DFT results

## Si substituting for Co at the Σ3 (112)[1-10] symmetric tilt grain boundary in fluorite CoSi2, 0.96 solute atoms per nm²
r²SCAN results
closest Si-Co approach: 2.26 Å
shortest Si-Si contact: 2.42 Å
q_Bader(Si solute): -0.37 e
expansion normal to the boundary relative to the clean boundary: 0.06 Å